Within binary-encounter-Bethe (BEB) theory on Hartree-Fock orbitals with an ωB97M-V threshold, gaseous Mo(NtBu)(NMe2)2 (name: (tert-butylimido)bis(dimethylamido)molybdenum) (remark: not checked against measurements; Hartree-Fock's electronic state may differ from DFT's; a ground state's spin is unsure) is found to have a σ_max (total electron-impact ionization) of 33.9 Å² and an electron energy at the ionization cross section maximum of 74 eV.
the gas-phase reaction CH2CHCHCHCCH → CH2CHCHCCCH + H was studied in r²SCAN+rVV10//PBE0-D3(BJ) (remark: not checked against measurements), where its enthalpy change for the reaction at 298 K equals 386.4 kJ mol⁻¹.
the 8-cation-layer CeO2(110) slab (fluorite, Fm-3m) in vacuum (after adsorption of 4 HF per 42 Å² on each of the two surfaces) was studied in r²SCAN+rVV10 (remark: not checked against measurements; sensitive to the arrangement of H; the k-mesh can miss a band edge), where its mean IE of the two faces equals 7.67 eV, its electron affinity averaged over both surfaces equals 5.50 eV and its computed VBM–CBM gap (counting any surface states) equals 2.2 eV.
The band of the bend of OH bonded to two Hf (the 4th highest in wavenumber of 4 such; one mode per cell) at the reacting site after the step O-H* + Hf(OMe)4 → O-Hf(OMe)3* + MeOH on hydroxylated m-HfO2(-111) surface (OH coverage: 2.3 nm⁻² terminal, 2.3 nm⁻² bridging) (cell area 1.3 nm²) was studied in r²SCAN+rVV10 (remark: the product may have lower forms), where its assigned motion's contribution to the vibrational band equals 77 %.